ZrMnFe in Imma by r2SCAN → volume-normalized absorption cross section of a small nanosphere in water (400–700 nm) 13 μm²/μm³, volume-normalized absorption cross section of a small nanosphere in water (700–1350 nm) 4.2 μm²/μm³
ScNiIr in Imma by r2SCAN → volume-normalized absorption cross section of a small nanosphere in water (400–700 nm) 13 μm²/μm³, volume-normalized absorption cross section of a small nanosphere in water (700–1350 nm) 3.6 μm²/μm³